Calculated properties

Compound & Case & Theory & Remark & Result \\
\hline
missing As atom near the interface of a HfO2 film on GaAs(110) & 0.9 Å into the GaAs from interface 1, the upper (110) face of GaAs against HfO2, at a site bonded to 3 Ga + 1 Hf & HISS & one site in one model; one charge is only metastable; includes a wider rearrangement of the stack; not converged with the cell's size; the same calculation in HSE06 missed its lab check & transition level above valence band of GaAs (+3/+1) -0.17 eV; transition level above valence band of GaAs (+2/+1) -0.81 eV \\
an As vacancy near the interface of Al2O3 on Ga-terminated GaAs(001) & 1.7 Å into the GaAs from interface 1, the upper cation-terminated (001) face of GaAs against Al2O3, at a site bonded to 4 Ga & HSE & one site in one model; one charge is only metastable; the defect moves or rebonds away from this site; includes a wider rearrangement of the stack; a lower state of another sort isn't counted; not converged with the cell's size; this method missed its lab check & transition level above valence band of GaAs (+2/+1) -0.11 eV; transition level below conduction band of GaAs (+2/+1) 1.36 eV; transition level above valence band of amorphous Al2O3 (+2/+1) 2.64 eV; transition level below conduction band of amorphous Al2O3 (+2/+1) 2.80 eV \\
As-vacancy defect near the interface of pseudomorphically strained Al0.25Ga0.75As on GaAs(001) & 2.1 Å into the Al0.25Ga0.75As from interface 1, at a site bonded to 1 Al + 3 Ga & HISS & one site in one model; the same calculation in HSE06 missed its lab check & transition level above valence band of GaAs (+3/+1) 0.10 eV \\
H interstitial near the interface of pseudomorphic In0.5Ga0.5P with GaAs(001) & 7.1 Å into the GaAs from interface 1, bonded to 1 As + 1 Ga at charge +1, bonded to 1 Ga at charge -1 & HSE & one site in one model; a metastable level; this method missed its lab check & transition level above valence band of GaAs (+1/0) 1.23 eV; transition level below conduction band of GaAs (+1/0) 0.01 eV; transition level above valence band of In0.5Ga0.5P (+1/0) 1.59 eV; transition level below conduction band of In0.5Ga0.5P (+1/0) 0.17 eV; transition level above valence band of GaAs (0/-1) 0.38 eV; transition level below conduction band of GaAs (0/-1) 0.87 eV \\